At the r²SCAN level, Cs4TeSe (space group P4/mmm, No. 123) shows a mean electron effective mass of 0.35 electron masses.